First-principles data

According to ωB97M-V//ωB97X-D3(BJ), the gas-phase dissociative ionization e⁻ + Si(iBu)Cl3 → SiCl3⁺ + iBu + 2 e⁻ (remark: not checked against measurements) has a thermochemical threshold Eth(0 K) of 11.72 eV.
At the CCSD(T)//ωB97X-D3(BJ) level, F⁺ fragment ion production via e⁻ + SnHF → SnH + F⁺ + 2e⁻ in the gas phase (remark: not checked against measurements) shows a thermochemical threshold Eth(0 K) of 22.27 eV.
According to ωB97M-V//ωB97X-D3(BJ), electron-impact cracking of ZrF2(OH) gas to ZrF(OH)⁺ + F + 2e⁻ (remark: not checked against measurements) has a thermochemical threshold Eth(0 K) of 13.55 eV.
At the ωB97M-V//ωB97X-D3(BJ) level, the gas-phase dissociative ionization e⁻ + InMe(SH) → InMe⁺ + SH + 2 e⁻ (remark: not checked against measurements) shows a thermochemical threshold Eth(0 K) of 9.23 eV.
At the ωB97M-V//ωB97X-D3(BJ) level, the gas-phase ion-pair formation e⁻ + SnCl3(StBu) → SnCl2(StBu)⁺ + Cl⁻ + e⁻ (remark: not checked against measurements) shows a thermochemical threshold Eth(0 K) of 7.62 eV.
According to B2GP-PLYP-D3(BJ)//ωB97X-D3(BJ), the gas-phase dissociative electron attachment e⁻ + SiCl3(OSiH3) → SiCl3 + SiH3O⁻ (remark: not checked against measurements) has a thermochemical threshold Eth(0 K) of 2.61 eV.
At the ωB97M-V//ωB97X-D3(BJ) level, the gas-phase ion-pair formation e⁻ + SiH3(Me-amd) → SiH2(Me-amd)⁺ + H⁻ + e⁻ (Me-amd: N,N'-dimethylacetamidinato) (remark: not checked against measurements) shows a thermochemical threshold Eth(0 K) of 7.42 eV.
At the r2SCAN-D4//ωB97X-D3(BJ) level, the electron-induced heterolytic cleavage SnF2(OH)2 → SnF(OH)2⁺ + F⁻ in the gas phase (remark: not checked against measurements) shows a thermochemical threshold Eth(0 K) of 10.10 eV.
According to CCSD(T)//ωB97X-D3(BJ), the gas-phase dissociative ionization e⁻ + Zn(nPr) → Zn + nPr⁺ (rearranged) + 2 e⁻ (remark: not checked against measurements) has a thermochemical threshold Eth(0 K) of 7.86 eV.
At the ωB97M-V//ωB97X-D3(BJ) level, electron-impact cracking of RuOCl gas to RuCl⁺ + O + 2e⁻ (remark: not checked against measurements; a ground state's spin is unsure) shows a thermochemical threshold Eth(0 K) of 12.67 eV.
According to PBE0-D3(BJ)//ωB97X-D3(BJ), dissociative electron ionisation of an isolated SnF4(CO) molecule into SnF4⁺, neutral CO and 2 outgoing electrons (remark: not checked against measurements) has a thermochemical threshold Eth(0 K) of 14.10 eV.
At the CCSD(T)//ωB97X-D3(BJ) level, the electron-induced heterolytic cleavage Sc(SiH3)Cl2 → Sc(SiH3)Cl⁺ + Cl⁻ with isomerization of the cation in the gas phase (remark: not checked against measurements) shows a thermochemical threshold Eth(0 K) of 8.40 eV.
At the CCSD(T)//ωB97X-D3(BJ) level, F⁺ fragment ion production via e⁻ + TeOF4 → TeOF3 + F⁺ + 2e⁻ in the gas phase (remark: not checked against measurements) shows a thermochemical threshold Eth(0 K) of 20.81 eV.
According to CCSD(T)//ωB97X-D3(BJ), the gas-phase ion-pair formation e⁻ + Si(OH)2(OEt) → Si(OH)(OEt)⁺ + OH⁻ + e⁻ (remark: not checked against measurements) has a thermochemical threshold Eth(0 K) of 10.32 eV.
According to B2GP-PLYP-D3(BJ)//ωB97X-D3(BJ), the gas-phase dissociative electron attachment e⁻ + TaCl4(OSiMe3) → TaCl3(OSiMe3) + Cl⁻ (remark: not checked against measurements) has a thermochemical threshold Eth(0 K) of 0.58 eV.
At the PBE0-D3(BJ)//ωB97X-D3(BJ) level, the gas-phase dissociative ionization e⁻ + SnCl4 → SnCl3 + Cl⁺ + 2 e⁻ (remark: not checked against measurements) shows a thermochemical threshold Eth(0 K) of 16.45 eV.
At the r2SCAN-D4//ωB97X-D3(BJ) level, the gas-phase dissociative ionization e⁻ + MeCHO → CH2CHO⁺ (rearranged) + H + 2 e⁻ (parent molecule: acetaldehyde) shows a thermochemical threshold Eth(0 K) of 13.09 eV.
At the ωB97M-V//ωB97X-D3(BJ) level, the gas-phase dissociative ionization e⁻ + Ti(NHMe)4 → Ti(NHMe)3⁺ + NHMe + 2 e⁻ (remark: not checked against measurements) shows a thermochemical threshold Eth(0 K) of 9.30 eV.
At the PBE0-D3(BJ)//ωB97X-D3(BJ) level, the gas-phase dissociative electron attachment e⁻ + SiF(OH)2 → Si(OH)2 + F⁻ (remark: not checked against measurements) shows a thermochemical threshold Eth(0 K) of 1.34 eV.
At the B2GP-PLYP-D3(BJ)//ωB97X-D3(BJ) level, the electron-induced heterolytic cleavage O3 → O2⁺ + O⁻ in the gas phase (parent molecule: ozone) (remark: not checked against measurements) shows a thermochemical threshold Eth(0 K) of 10.96 eV.
At the CCSD(T)//ωB97X-D3(BJ) level, the gas-phase dissociative ionization e⁻ + SnMe3I → SnMe2I⁺ + CH3 + 2 e⁻ (remark: not checked against measurements) shows a thermochemical threshold Eth(0 K) of 9.73 eV.
According to PBE0-D3(BJ)//ωB97X-D3(BJ), the gas-phase dissociative ionization e⁻ + AlMeCl → AlCl + CH3⁺ + 2 e⁻ (remark: not checked against measurements) has a thermochemical threshold Eth(0 K) of 11.56 eV.
According to PBE0-D3(BJ)//ωB97X-D3(BJ), the gas-phase dissociative ionization e⁻ + EtCpH → C6H7⁺ (SMILES [CH2]C1=CC=CC1) + CH3 + 2 e⁻ (parent molecule: 1-ethylcyclopentadiene) has a thermochemical threshold Eth(0 K) of 9.79 eV.
According to CCSD(T)//ωB97X-D3(BJ), the electron-induced heterolytic cleavage GaH(OH) → Ga(OH)⁺ + H⁻ in the gas phase (remark: not checked against measurements) has a thermochemical threshold Eth(0 K) of 9.96 eV.
At the PBE0-D3(BJ)//ωB97X-D3(BJ) level, the gas-phase dissociative ionization e⁻ + Se(OH)(OMe) → Se(OMe)⁺ + OH + 2 e⁻ (remark: not checked against measurements) shows a thermochemical threshold Eth(0 K) of 11.49 eV.
At the PBE0-D3(BJ)//ωB97X-D3(BJ) level, the gas-phase dissociative electron attachment e⁻ + Ti(NH2)2(NMe2)2 → Ti(NH2)2(NMe2) + NMe2⁻ (remark: not checked against measurements) shows a thermochemical threshold Eth(0 K) of 2.70 eV.
According to PBE0-D3(BJ)//ωB97X-D3(BJ), the gas-phase dissociative ionization e⁻ + ZnEt(OiPr) → ZnEt⁺ + OiPr + 2 e⁻ (remark: not checked against measurements) has a thermochemical threshold Eth(0 K) of 10.55 eV.
According to B2GP-PLYP-D3(BJ)//ωB97X-D3(BJ), the gas-phase ion-pair formation e⁻ + InCl2(NEtMe) → InCl2⁻ + NEtMe⁺ (rearranged) + e⁻ (remark: not checked against measurements) has a thermochemical threshold Eth(0 K) of 4.24 eV.
According to ωB97M-V//ωB97X-D3(BJ), electron ionization of gaseous Si(SiH3)Cl2 with neutral loss of SiCl2 to leave SiH3⁺ and 2 free electrons (remark: not checked against measurements) has a thermochemical threshold Eth(0 K) of 9.38 eV.
According to ωB97M-V//ωB97X-D3(BJ), the gas-phase dissociative ionization e⁻ + NbF4(NHMe) → NbF3(NHMe) + F⁺ + 2 e⁻ (remark: not checked against measurements) has a thermochemical threshold Eth(0 K) of 22.77 eV.
According to r2SCAN-D4//ωB97X-D3(BJ), the gas-phase dissociative electron attachment e⁻ + B(O)Me → BO⁻ + CH3 (remark: not checked against measurements) has a thermochemical threshold Eth(0 K) of 2.29 eV.
At the CCSD(T)//ωB97X-D3(BJ) level, the gas-phase dissociative ionization e⁻ + Si(CF3)F → SiF + CF3⁺ + 2 e⁻ (remark: not checked against measurements) shows a thermochemical threshold Eth(0 K) of 12.07 eV.